DFT results

Calculations on FeO4 (space group I-42m, tetragonal) (6 GPa) with HSE06+D3 (remark: without LO-TO splitting) yield an ω_max(Γ) of 1054 cm-1.

Calculations on Al6PSb5 (space group Pmm2, orthorhombic) with DFT (r2SCAN) (remark: without LO-TO splitting) yield an ω_max(Γ) of 402 cm-1.

Calculations on AuSnSb (space group P3m1, trigonal) (3 GPa) with DFT (r2SCAN) (remark: without LO-TO splitting) yield an ω_max(Γ) of 131 cm-1.

Calculations on RbHI2 (space group I4/mcm, tetragonal) (lattice fixed to that of CsHI2) with MACE-MPA-0 (machine-learned potential) (remark: without LO-TO splitting) yield an ω_max(Γ) of 824 cm-1.

Calculations on Sc2SeI4 (space group I4/mmm) with optB88-vdW (remark: without LO-TO splitting) yield an ω_max(Γ) of 137 cm-1.

With DFT (PBEsol), we obtain for Sc3GaAlN5 (space group R3m) (-3% uniaxial strain along [0001]) (remark: without LO-TO splitting) an ω_max(Γ) of 776 cm-1.

Calculations on Ca4OS3 (space group Pmn21, orthorhombic) (under +3.6% shear between [100] and [010]) with hybrid DFT (HSE06) (remark: without LO-TO splitting) yield an ω_max(Γ) of 378 cm-1.

With rVV10, we obtain for Ge2S3 (space group R-3, rhombohedral) (uniaxial strain ε = -1% along [0001]) (remark: without LO-TO splitting) an ω_max(Γ) of 274 cm-1.

With DFT (r2SCAN), we obtain for ZnIn2SiN4 (space group I-42m) (on the lattice of ZnIn2GeN4) (remark: without LO-TO splitting) an ω_max(Γ) of 739 cm-1.

With DFT (r2SCAN), we obtain for Zn2SnSiO6 (space group R3, rhombohedral) (+1.2% (11-20) biaxial strain) (remark: without LO-TO splitting) an ω_max(Γ) of 757 cm-1.

With PET-MAD-S 1.6 (machine-learned potential), we obtain for Si2CN4 (space group Aea2, orthorhombic) (uniaxial strain ε = -1.2% along [100]) (remark: without LO-TO splitting) an ω_max(Γ) of 2268 cm-1.

Calculations on Hg5Se2Te3 (space group R3m, rhombohedral) with PET-OMAD-S+D3(BJ) (machine-learned potential) (remark: without LO-TO splitting) yield an ω_max(Γ) of 178 cm-1.

With PET-OMAD-S+D3(BJ) (machine-learned potential), we obtain for Cs2SiClBr5 (space group I4mm, tetragonal) (remark: without LO-TO splitting) an ω_max(Γ) of 387 cm-1.

Calculations on Cu4Zn2Si2Se5S3 (space group P1, triclinic) (under +6.75% shear between [001] and [100]) with DFT (r2SCAN) (remark: without LO-TO splitting) yield an ω_max(Γ) of 476 cm-1.

With MACE-MPA-0 (machine-learned potential), we obtain for Ru2PtNi (space group P4mm, tetragonal) (remark: without LO-TO splitting) an ω_max(Γ) of 204 cm-1.

With DFT (PBEsol), we obtain for SrZn2InGa (space group I4mm, tetragonal) (remark: without LO-TO splitting) an ω_max(Γ) of 184 cm-1.

Calculations on In2AlGaSe4 (space group C2, monoclinic) with vdW-DF2 (remark: without LO-TO splitting) yield an ω_max(Γ) of 342 cm-1.

With PET-OMAD-S+D3(BJ) (machine-learned potential), we obtain for SO3 (sulfur trioxide) (space group P21/c, monoclinic) (+3% equibiaxial strain in (010), other strain components zero) (remark: without LO-TO splitting) an ω_max(Γ) of 1482 cm-1.

With DFT (LDA), we obtain for ScNiAs (space group F-43m, cubic) (remark: without LO-TO splitting) an ω_max(Γ) of 280 cm-1.

With DFT (PBEsol), we obtain for Co2SiGe2 (space group P-3m1, trigonal) (remark: without LO-TO splitting) an ω_max(Γ) of 334 cm-1.

Calculations on CuAl4 (space group R-3m, rhombohedral) with DFT (PBEsol) (remark: without LO-TO splitting) yield an ω_max(Γ) of 308 cm-1.

Calculations on Mg3HgO4 (space group P-43m) with vdW-DF3-opt1 (remark: without LO-TO splitting) yield an ω_max(Γ) of 514 cm-1.

Calculations on CdSn2As2 (space group R-3m, rhombohedral) (under +1.5% shear between [11-20] and [1-100]) with DFT (r2SCAN) (remark: without LO-TO splitting) yield an ω_max(Γ) of 184 cm-1.

With hybrid DFT (HSE06), we obtain for TlCu2InCl6 (space group R-3) (at 2 GPa) (remark: without LO-TO splitting) an ω_max(Γ) of 300 cm-1.